First-principles data

MgZnIn4O8 [No. 216] was studied in DFT (r2SCAN) (remark: doubtful), where its directional harmonic mean hole mass ⟨1/m_h*⟩⁻¹ equals 1.655 m₀.
CsRb2InCl4 [No. 10] was studied in vdW-DF-cx (remark: doubtful), where its directional harmonic mean hole mass ⟨1/m_h*⟩⁻¹ equals 2.202 m₀.
HfZr3Br8 [No. 160] was studied in r2SCAN+D3(BJ), where its directional harmonic mean hole mass ⟨1/m_h*⟩⁻¹ equals 0.614 m₀.
Ba3As6N8O6 [No. 147] was studied in DFT (r2SCAN), where its directional harmonic mean hole mass ⟨1/m_h*⟩⁻¹ equals 2.137 m₀ and its maximum zone-centre phonon frequency ω_max of the modelled cell equals 964.5 1/cm.
Within DFT (r2SCAN), Ge2BiSbTe5 [Cm] (remark: doubtful: the gap is so narrow that the bands may be inverted) is found to have a directional harmonic mean hole mass ⟨1/m_h*⟩⁻¹ of 0.266 m₀.
Within DFT (PBEsol), ScNbO4 [No. 88] is found to have a directional harmonic mean hole mass ⟨1/m_h*⟩⁻¹ of 1.695 m₀.
Pb3ZrTi2O9 [P4mm] was studied in mBEEF, where its directional harmonic mean hole mass ⟨1/m_h*⟩⁻¹ equals 0.686 m₀.
Within mBJ, TiSn3S5Se3 [R3m] is found to have a directional harmonic mean hole mass ⟨1/m_h*⟩⁻¹ of 0.780 m₀.
Within DFT (r2SCAN), Cu2HgBrCl2I [No. 1] is found to have a directional harmonic mean hole mass ⟨1/m_h*⟩⁻¹ of 1.236 m₀, a maximum zone-centre phonon frequency ω_max of the modelled cell of 239.3 1/cm and an energy of mixing ΔE_mix (reference states: Cu2HgBr3I and Cu2HgCl3I, both in space group P1) of -1.067 meV atom⁻¹.
Sr4O2I3Br [No. 8] was studied in DFT (LDA) (remark: doubtful), where its directional harmonic mean hole mass ⟨1/m_h*⟩⁻¹ equals 1.092 m₀.
Within DFT (r2SCAN), Cs2SrH4 [I4/mmm] is found to have a directional harmonic mean hole mass ⟨1/m_h*⟩⁻¹ of 1.276 m₀.
Within DFT (r2SCAN), Ba2Ca2Zn2Bi3As [No. 8] is found to have a directional harmonic mean hole mass ⟨1/m_h*⟩⁻¹ of 0.172 m₀, a maximum zone-centre phonon frequency ω_max of the modelled cell of 211.9 1/cm and an energy of mixing ΔE_mix (reference states: BaCaZnBi2 and BaCaZnAs2, both in space group Cmc21) of 29.17 meV atom⁻¹.
Within DFT (r2SCAN), RbPSe3 [No. 71] (remark: doubtful) is found to have a directional harmonic mean hole mass ⟨1/m_h*⟩⁻¹ of 0.840 m₀.
Ba2YSbO6 [No. 148] was studied in hybrid DFT (HSE06) (remark: doubtful), where its directional harmonic mean hole mass ⟨1/m_h*⟩⁻¹ equals 1.346 m₀.
NbRhSi [No. 216] was studied in LMBJ, where its directional harmonic mean hole mass ⟨1/m_h*⟩⁻¹ equals 0.391 m₀.
Within DFT (r2SCAN), K3Rh3TeSe5 [No. 8] (remark: doubtful) is found to have a directional harmonic mean hole mass ⟨1/m_h*⟩⁻¹ of 1.321 m₀.